Simulation summary

We ran DFT-LDA on a perovskite cell of 4 SrTiO3 units with 1 of its titanium atoms replaced by zirconium ((001) film at -3% biaxial strain, space group P4) (remark: not checked against measurements; for one orientation of the dopants) and found that its strain energy relative to the stress-free cell is 66.9 meV per formula unit and its mean in-plane stress (positive if tensile) is -8.0 GPa.
When YB6 (Pm-3m) (r2SCAN structure) is calculated with DFT (r2SCAN), the product ρλ of resistivity and mean free path (constant mean free path) is 15.4 ×10⁻¹⁶ Ω m².
We ran LAK ΔSCF on r2SCAN geometries on the mean line of the regular Ti atoms inside the electrode in a stack of amorphous SiO2 between TiN(001) electrodes with 1.7 more O per nm² (remark: one small model of the interface) and found that its core-level Ti 2p3/2 binding energy (from the Fermi level, calibrated to one measured line) is 454.97 eV.
When HfCp(NMe2)3 adsorbed on Si(100)-(2×1), with one H on each dimer atom (coverage 0.85 per nm², intact) is calculated with r2SCAN+rVV10 (remark: not checked against measurements), the adsorption energy (negative if bound) is -0.65 eV.
We ran r2SCAN+rVV10 on the reaction NH3(g) → NH2* + H* (dissociative adsorption; NH2 goes to the Ga atom and H to the N atom) at two bonded surface atoms (bare Ga and bare N) on clean (10-10) surface of GaN (1.32 nm² cell) and found that its zero-point correction to the activation barrier (from the adsorbed state) is -0.14 eV, its zero-point correction to the transition-state energy (relative to the separated reactants) is -0.02 eV and its zero-point correction to the adsorption energy before reaction is 0.12 eV.
When O3 on the clean bixbyite Y2O3(111) surface (coverage 0.52 per nm², intact) is calculated with r2SCAN+rVV10 (remark: the gap nearly closes, so it's sensitive to the cell and method), the net Bader charge on the adsorbate is -0.87 e, the vacuum level shift on adsorption is 0.18 eV and the magnitude of the adsorbate's Hirshfeld spin moment is 0.95 μB.
We ran rev-vdW-DF2 on the band of the symmetric C-H stretch of CH3 bonded to Si (one mode per cell) at the reacting site after the step N-H* + SiMe2(NMe2)2 → N-SiMe(NMe2)2* + CH4 on β-Si3N4(0001) covered with NH2 (6.0 nm⁻²) and NH (6.0 nm⁻²) (1.5 nm² cell) (remark: not checked against measurements; the product may have lower forms) and found that its infrared intensity (per cell, field normal to the surface) is 4.9 km/mol.
We ran r2SCAN+rVV10//rev-vdW-DF2 on the surface reaction cyclo[CH2CH2CHCHCH](ads) → CpH(ads) + H(ads) on W(110) (remark: not checked against measurements) and found that its reaction energy (each species adsorbed separately) is -0.71 eV.
When RP Sr3Zr2O7 ((001) film at +2% biaxial strain, space group Cmc21) is calculated with r2SCAN+rVV10 (remark: not checked against measurements), the strain energy relative to the stress-free cell is 94.0 meV per formula unit and the mean in-plane stress (positive if tensile) is 4.3 GPa.
When a bilayer of H-WSTe (S-W-Te from the bottom) on WSe2 in AbA CbC stacking (sites lettered from the bottom, anions in capitals, strained to a common lattice) is calculated with r2SCAN+rVV10 (remark: not checked against measurements), the valence band maximum relative to the vacuum above (at Γ) is -3.799 eV, the share of the valence band maximum on layer 1 from the bottom is 60 %, the share of the valence band maximum on layer 2 from the bottom is 40 %, the conduction band minimum relative to the vacuum above (at 0.56 of the way from Γ to K) is -3.050 eV, the share of the conduction band minimum on layer 1 from the bottom is 3 % and the share of the conduction band minimum on layer 2 from the bottom is 97 %.
We ran HISS on an O vacancy near the interface of amorphous Al2O3 on amorphous SiO2 (2.6 Å into the amorphous Al2O3 from interface 1, total charge +1, reaction: H in the O vacancy → the vacancy + H on a nearby anion) (remark: one path at one site in one model; not checked against measurements) and found that its forward barrier is 3.87 eV.
When the unimolecular decomposition of NbOF(g) to NbO(g) and F(g) is calculated with CCSD(T)//ωB97X-D3(BJ) (remark: not checked against measurements; some of this molecule's thresholds have a large triples correction), the bond dissociation energy at 0 K is 5.77 eV.
When the InFCl⁺ + F + 2e⁻ channel in electron ionization of gaseous InF2Cl is calculated with ωB97M-V//ωB97X-D3(BJ) (remark: not checked against measurements), the thermochemical threshold energy at 0 K is 12.92 eV.
When the gas-phase formation of SiH(CH3)2(OCH3) and CH4 from SiH(CH3)3 and CH3OH by protonolysis is calculated with transition-state theory with Eckart tunneling on CCSD(T)//ωB97X-D3(BJ) (remark: the same calculation in ωB97M-V missed its lab check on rates), the log10 of the rate constant in cm³ molecule⁻¹ s⁻¹ (100 °C, high-pressure limit) is -38.9, the log10 of the rate constant in cm³ molecule⁻¹ s⁻¹ (200 °C, high-pressure limit) is -33.7, the log10 of the rate constant in cm³ molecule⁻¹ s⁻¹ (300 °C, high-pressure limit) is -30.3 and the log10 of the rate constant in cm³ molecule⁻¹ s⁻¹ (400 °C, high-pressure limit) is -27.8.
When one Ne atom in amorphous hydrogenated silicon nitride (SiN:H) with 20 atomic percent hydrogen (simulation cell Si44N62H26) is calculated with PBE0-D3(BJ) on r2SCAN+rVV10 geometries (remark: not checked against measurements; the glass is a bond-switching model; in some cells the barrier is only a lower bound for its path, or the top is approximate, as no saddle converged), the barrier to permeation (highest point of the easiest path through the glass, relative to the free gas, median over 5 cells) is 1.24 eV and the barrier to diffusion (highest point of the easiest path through the glass, relative to the lowest site, median over 5 cells) is 1.15 eV.
When Si_Sn in free-standing monolayer 1T-SnSe2 is calculated with hybrid DFT (HSE06) (remark: a lower bound, as the guest's own compounds aren't counted; not checked against measurements), the formation energy when neutral (Sn-rich, with Si from diamond-structure Si) is 0.35 eV and the formation energy when neutral (Se-rich, with Si from diamond-structure Si) is -0.87 eV.
When gaseous MoCl4I (name: tetrachloroiodomolybdenum) is calculated with CCSD(T)//ωB97X-D3(BJ) (remark: not checked against measurements; probably a little low, as the bonds to iodine come out too short), the vertical electron affinity is 3.75 eV and the anion vertical detachment energy is 4.20 eV.
We ran DD-RSH-CAM on an interstitial Mn atom (Mn_{i}) in zinc monoxide (remark: this charge state isn't settled) and found that its distance from the Mn atom to its nearest neighbour, O (charge +3) is 1.88 Å and its distance from the Mn atom to its nearest neighbour, O (charge +2) is 1.97 Å.
We ran r2SCAN+rVV10//rev-vdW-DF2 on HCOO adsorbed on Ir(111) precovered with 11.6 F per nm² (1.03 nm² cell) (remark: the same calculation in rev-vdW-DF2 missed its lab check on clean surfaces) and found that its formation energy (against H2O(g), CH4(g) and H2(g)) is 0.53 eV and its change in adsorption energy from the clean surface (positive if weaker) is -0.60 eV.
When an In atom (bonded to 7 O at 2.13 to 2.56 Å) in amorphous indium gallium zinc oxide with an atomic ratio of In:Ga:Zn = 5:1:6 (defect-free, quenched sample 1) is calculated with LAK on r2SCAN geometries (remark: such values missed their lab check, which had only other elements; a learned potential made the glass), the quadrupole coupling C_Q of ¹¹⁵In is 239 MHz.
We ran PBE0-D3(BJ)//ωB97X-D3(BJ) on the gas-phase dissociation Ta(NtBu)(NEtMe)3 → Ta(NEtMe)3 + NtBu (remark: not checked against measurements) and found that its bond dissociation energy at 0 K is 6.19 eV.
When the reaction MoCl5 → MoCl4* + Cl* at a full inhibitor layer of (dimethylamino)trimethylsilane (bound by SiMe3(NMe2) → SiC5H14N* + ½ H2; 2.0 per nm²), less one molecule per cell, on Mo(110) (clean surface) (1.54 nm² cell, gas at 10 Pa) is calculated with transition-state theory on optB88-vdW//r2SCAN+rVV10 (remark: not checked against measurements; an upper limit; with estimated vibrations), the log10 of the reaction probability per collision (400 °C) is 0.0.
When a Zn atom (bonded to 5 O at 1.96 to 2.31 Å) in a-InGaZnO4 (defect-free, quenched sample 1) is calculated with LAK on r2SCAN geometries (remark: such values missed their lab check; a learned potential made the glass), the quadrupole coupling C_Q of ⁶⁷Zn is -23.1 MHz.
When the reaction O-[C3H9Si]* + MoO2Cl2 → O-MoOCl2(O[C3H9Si])* at a full inhibitor layer of hexamethyldisilazane (bound by SiMe3(NHSiMe3) + H* → SiC3H9* + SiC3H11N; 2.7 per nm²) on a-Al2O3 slab with 7.2 surface OH per nm² (1.11 nm² cell) is calculated with rev-vdW-DF2//r2SCAN+rVV10 (remark: not checked against measurements; one patch of a glass that a learned potential made; the slab has a lower form), the transition-state energy (relative to the separated reactants) is 0.93 eV, the activation barrier (from the adsorbed state) is 1.31 eV and the reaction energy (from the separated reactants to the adsorbed products) is -0.34 eV.
We ran scalar-relativistic ωB97M-V on an isolated pair of neutral Cu and Zr atoms (lowest electronic state found, spin-unrestricted) (remark: unlike r2SCAN's) and found that its net number of unpaired spins (0.6 Å apart) is 3.
When layered hexagonal (held flat) AlN with In on 16.7% of the cation sites, with the dopants filling adjacent basal planes in turn (stress-free, Al40In8N48 cell) is calculated with r2SCAN+rVV10 (remark: not checked against measurements), the lattice constant a is 3.373 Å and the lattice constant c is 4.322 Å.
We ran r2SCAN with half a core hole on an O atom (neighbours In at 2.09 Å (which has 5 O), In at 2.12 Å (4 O), In at 2.23 Å (6 O), In at 2.47 Å (7 O); 2.52 Å from the defect) at an O vacancy (charge 0; the missing O was bonded to 3 In; nearest metals In at 1.8 Å, In at 1.9 Å, In at 2.5 Å, In at 3.2 Å and Zn at 3.5 Å) in amorphous In-Ga-Zn oxide (In:Ga:Zn = 2:1:2) (1 eV broadening, energy scale calibrated to ZnO's measured peak) (remark: not checked against measurements; a learned potential made the glass) and found that its peak cross-section of the O K-edge absorption (1st of 3 peaks) is 1.17 Mb, its peak cross-section of the O K-edge absorption (2nd of 3 peaks) is 0.80 Mb and its peak cross-section of the O K-edge absorption (3rd of 3 peaks) is 0.46 Mb.
When atomic O adsorbed on 4H-SiC(0001), with one OH on each top Si atom (coverage 1.02 per nm²) is calculated with rev-vdW-DF2//r2SCAN+rVV10 (remark: not checked against measurements; an idealized termination; at best metastable, as a reacted form is lower in r2SCAN+rVV10), the adsorption energy (negative if bound) is -0.91 eV and the adsorption energy (against half a free O2 molecule) is 2.17 eV.
When an In atom (neighbours O at 2.09, 2.18, 2.27, 2.28 and 2.40 Å; H at 1.78 Å; nearest metal Zn at 2.92 Å; 1.78 Å from the defect) at interstitial H (charge -1; as H on metal; nearest metals In at 1.8 Å, Zn at 1.9 Å, In at 2.7 Å, Zn at 2.8 Å and Zn at 3.6 Å) in amorphous indium gallium zinc oxide with an atomic ratio of In:Ga:Zn = 5:1:3 is calculated with HSE06 on r2SCAN geometries (remark: such values missed their lab check, which had only other elements; a learned potential made the glass; usually not the lowest form at this charge), the quadrupole coupling C_Q of ¹¹⁵In is -379 MHz and the field-gradient asymmetry η is 0.58.
When gaseous AlMe(NMe2)⁻ (singlet, anion of: (dimethylamido)(methyl)aluminium) is calculated with ωB97X-D3(BJ), the Al-C distance (center to ligand) is 2.053 Å, the Al-N distance is 1.875 Å and the C-Al-N angle is 101 degrees.
We ran PW6B95-D3(BJ)//ωB97X-D3(BJ) on the precomplex for the vapor-phase addition of CH3CH2OH to cyclic OSiH2OSiH2 forming CH3CH2OSiH2OSiH2OH (singlet; second reactant: a molecular model of a siloxane ring of two Si; surface modeled: silica) (remark: not checked against measurements) and found that its enthalpy at 298 K relative to the separated reactants is -31.1 kJ/mol.
When a C atom (bonded to 3 H and C; C-C 1.53 Å; one of 2 alike) of gaseous N,N'-diisopropyl-N'',N''-dimethylguanidine (Hguan) (isolated molecule) is calculated with r2SCAN on r2SCAN+rVV10 geometries, the Bader charge of C (ground state) is -0.02 e, the Bader charge of C (with the core hole, counting its charge) is -1.08 e and the range of the initial-state C 1s shifts over the like atoms (highest less lowest) is 0.17 eV.